Calculated properties

compound, space group, case, method, remark, result
CrLiBr4, P2/m, -, rVV10, -, bulk elastic modulus 22 GPa
Al2Cu3CoHf2, P3m1, "neutral aluminum-on-copper antisite defect (next to 3 Al, 1 Co, 3 Cu and 4 Hf), 32-atom cell, from the pure elements", GGA-PBEsol, -, defect formation enthalpy ΔH_f -0.02 eV
(100) Pt3Mo surface, I4/mmm, 3.9 Å film, r²SCAN, -, mean nearest-neighbour distance 2.603 Å; slab thickness d between the centres of the outermost atoms 2.682 Å; separation of the closest pair of atoms 2.563 Å
(100) ThCr2Si2-type Rh2SrAs2 surface, -, 4.0 Å film, GGA-PBEsol, -, N(E) within ~0.2 eV of E_F 1.048 states/eV per atom
half-Heusler SnCoTa, -, "lead at the tin position, 1 in 8", HSE, doubtful: it includes the strain energy of another functional's geometry, substitution energy 1.16 eV
Sc3Zn4Si2, P31m, "In substituting for Si, 1 in 6", r²SCAN, -, N(E) within ~0.4 eV of E_F 0.313 states/eV per atom
InSb3S2Te4, P1, "neutral sulfur-on-tellurium antisite defect (next to 1 S, 3 Sb and 2 Te), 30-atom cell", rVV10, -, average nearest-neighbor outward relaxation at the defect site -0.099 Å; displacement d_max of the most displaced host atom 0.379 Å
BaNb2O6 (barium metaniobate), C2/m, "(110)-oriented surface, 10.8 Å film", LDA, -, CBM depth below vacuum 3.08 eV
Ba2GeTe4, P2_1/m, -, GGA-PBEsol, -, average volume per atom 36.5 Å3/atom
Zn2CaSr3, P4/mmm, -, r²SCAN, -, average volume per atom 35.7 Å3/atom
ThSb (thorium monoantimonide), -, "(110) thin film, about 11 Å thick, with Ce for the outermost Th", GGA-PBEsol, -, magnetization M 0.22 μ_B/atom
laurionite-type BaHOCl, -, -, HSE, -, calculated largest eigenvalue gap in the neighborhood of the Fermi level 6.674 eV; calculated energy of the lowest unoccupied state relative to the highest occupied state 6.674 eV